DFT results

[hybrid DFT (HSE06)] K4Lu6CdO12 (space group P2/m, no. 10): theoretical bandgap = 4.68 eV
[DFT (r2SCAN)] HfIr2Zn (space group Fm-3m): theoretical bandgap = 0.00 eV
[hybrid DFT (HSE06)] CaMgCu2As2 (space group R-3m, no. 166): theoretical bandgap = 0.31 eV
[hybrid DFT (HSE06)] PdAl2S4 (space group I4/m, no. 87): theoretical bandgap = 2.93 eV
[hybrid DFT (HSE06)] HgAu2TeS (space group P31, no. 144): theoretical bandgap = 2.69 eV
[hybrid DFT (HSE06)] Tl4BaTe3 (space group I4/mcm): theoretical bandgap = 0.72 eV
[r²SCAN+U] Ba10LaVO13 (space group P4mm, no. 99): theoretical bandgap = 0.72 eV
[GW (G0W0@r²SCAN)] Cs2LiInF6 (space group Fm-3m, no. 225), start: r²SCAN: theoretical bandgap = 9.77 eV
[hybrid DFT (HSE06)] LiAlSiO4 (space group Pna21, no. 33): theoretical bandgap = 7.04 eV
[hybrid DFT (HSE06)] Li2BaSrH6 (space group Fm-3m, no. 225): theoretical bandgap = 3.06 eV
[DFT (r2SCAN)] Na4RhH5 (space group I4, no. 79): theoretical bandgap = 0.00 eV
[r²SCAN+rVV10] AgAuI2 (space group C2/m, no. 12): theoretical bandgap = 1.31 eV
[hybrid DFT (HSE06)] SmFeO3 (space group R3c, no. 161) (remark: 4f levels left out): theoretical bandgap = 3.86 eV [expt.: SmFeO3 (Pnma): optical gap = 2.06 eV]
[hybrid DFT (HSE06)] NaBiMo2O8 (space group I-4, no. 82): theoretical bandgap = 3.66 eV
[TASK] elpasolite Cs2LiLaCl6: theoretical bandgap = 5.89 eV
[hybrid DFT (HSE06)] PtIBr (space group R-3): theoretical bandgap = 2.26 eV
[hybrid DFT (HSE06)] Na2CuTaSe4 (space group P-42m, no. 111): theoretical bandgap = 2.93 eV
[HSE06 with spin-orbit coupling] K2BiScTe4 (space group R-3m): theoretical bandgap = 0.80 eV
[DFT (PBE)] YAu (space group Cmcm, no. 63): theoretical bandgap = 0.00 eV
[HSEsol] KAcSiS4 (space group P21/m, no. 11): theoretical bandgap = 3.68 eV
[hybrid DFT (HSE06)] PtI3Cl (space group P-1, no. 2): theoretical bandgap = 1.16 eV
[hybrid DFT (HSE06)] KRh2SiP (space group Pnma, no. 62): theoretical bandgap = 0.00 eV
[hybrid DFT (HSE06)] Zn2WTe2Cl4 (space group R3m, no. 160): theoretical bandgap = 1.49 eV
[hybrid DFT (HSE06)] NO2I (space group Pmmn, no. 59): theoretical bandgap = 2.29 eV
[r²SCAN+U+rVV10] Rb2CuCoCl6 (space group P4/mmm): theoretical bandgap = 0.00 eV
[hybrid DFT (HSE06)] Rb2PtI4 (space group P4/mmm, no. 123): theoretical bandgap = 2.30 eV
[r²SCANh] TiRhZnAl (space group F-43m, no. 216): theoretical bandgap = 0.37 eV
[DFT (r2SCAN)] Li2CuAuO4 (space group Cmme, no. 67): theoretical bandgap = 0.77 eV
[DFT (r2SCAN)] Rb2AgHgF6 (space group I4/m): theoretical bandgap = 0.77 eV
[r²SCAN+rVV10] YAuSe2 (space group Pnnm, no. 58): theoretical bandgap = 1.36 eV
[hybrid DFT (HSE06)] LuOF (space group P4/nmm, no. 129): theoretical bandgap = 6.17 eV
[HSEsol] NaAgS (space group Cmcm, no. 63): theoretical bandgap = 2.57 eV